{"formula": "orthorhombic AuPd6Fe2(001)", "sg": "Fmmm", "case": "11.7 Å thick layer", "xc": "DFT-HSE06", "remark": "doubtful: the cells may be in different spin or electronic states, so their differences needn't come from the stated change", "mean density of states in a window of roughly ±0.2 eV centred on E_F [states/eV per atom]": 0.247, "spin polarisation in the vicinity of the Fermi level [%]": -19.31, "max. atomic spin moment m_s [μ_B]": 3.889}
{"formula": "tetragonal RuCeAsO(101)", "sg": "P4/nmm", "case": "7.2 Å thick layer", "xc": "DFT-r2SCAN", "remark": "doubtful: the cell isn't fully relaxed", "surface formation energy [J/m2]": 1.50}
{"formula": "monoclinic Y6N5F(010)", "sg": "C2/m", "case": "15.5 Å thick layer", "xc": "HSE12s", "calculated VBM–CBM gap [eV]": 0.00}
{"formula": "MgLa2Sn9", "sg": "P4/mmm", "case": "neutral Sn vacancy (site 2 of 4), 24-atom cell", "xc": "BEEF-vdW", "mean density of states in a window of roughly ±0.4 eV centred on E_F [states/eV per atom]": 0.577}